Calculated properties

We ran SevenNet-0+D3(BJ) (machine-learned potential) on sodium vanadium sulfide (NaVS3) (R3c, #161) and found that its formation energy from the elements is -0.78 eV/atom. When the Ba-Pt-Pb compound BaPtPb (P-6m2, #187) is calculated with RPBE (remark: doubtful: it includes the strain energy of another functional's geometry), the formation energy from the elements is -0.53 eV/atom. We ran LDA on KInClBr (Amm2) (remark: doubtful: it includes the strain energy of another functional's geometry) and found that its formation energy from the elements is -1.41 eV/atom. We ran PBEsol on Ba2RuNbO6 (P4/mmm) and found that its formation energy from the elements is -2.54 eV/atom. When HgCdSTe (R3m, #160) is calculated with MACE-MPA-0 (machine-learned potential), the formation energy from the elements is -0.34 eV/atom. We ran PBEsol on HfZr2GeO8 (Amm2, #38) and found that its formation energy from the elements is -2.97 eV/atom. When Hf3Zr2CN4 (Immm, #71) is calculated with PBEsol, the formation energy from the elements is -1.82 eV/atom. We ran PET-OMat-S (machine-learned potential) on the Mn-Fe-Ni compound MnFe2Ni3 (P4/mmm, #123) and found that its formation energy from the elements is -0.04 eV/atom. We ran PBE on the Tm-La-Ni-Cd compound Tm2La5Ni2Cd (P4/mbm, #127) and found that its formation energy from the elements is -0.21 eV/atom. When SbGaS2Te (Imm2, #44) is calculated with PET-MAD-S 1.6 (machine-learned potential), the formation energy from the elements is -0.25 eV/atom. We ran PBE on cubic PbTiO3 (Pm-3m, #221) (started as Pm-3m) and found that its formation energy from the elements is -2.31 eV/atom. Experimentally, PbTiO3 (distorted CaTiO3 type, P4mm) has a formation enthalpy of -286.5 kcal/mol, or -2.485 eV/atom (298 K). When ordered Mo0.5W0.5N (P-6m2, #187) (P-6m2 order with 6% unlike pairs) is calculated with PBE, the formation energy from the elements is -0.28 eV/atom.